TiVO4 in I-4m2, started as I-4m2 / GGA-PBE / lattice parameter along the a axis: 3.771 Å / cell length c: 9.577 Å / theoretical density: 3.970 g/cm3 / mean nearest-neighbour (NN) spacing: 1.929 Å / minimum V–neighbor distance d_min: 1.922 Å
Ca2 Ge1 Hf1 O6 in P4/mmm, in the unit cell of Ca2TiGeO6 / GGA-PBEsol / mean nearest-neighbour (NN) spacing: 2.000 Å / mean bond length between the Hf site and its 6 nearest neighbours: 1.936 Å
tetralithium silicate in P-1 / GGA-PBEsol / lattice parameter along the a axis: 5.001 Å / length of lattice vector b: 5.006 Å / cell length c: 7.493 Å / theoretical density: 2.415 g/cm3 / mean nearest-neighbour (NN) spacing: 1.786 Å [observed: Li4SiO4 (P21/m): density = 2.392 g/cm³ (298 K)]
Fe1 Sb1 V1 in F-43m / GGA-PBE / calculated VBM–CBM gap: 0.34 eV